rhombohedral Sb in R-3m, -0.5% biaxial strain in the (11-20) plane by LDA => lowest q = 0 optical phonon frequency ν_opt (minus sign if imaginary) 98.36 cm^-1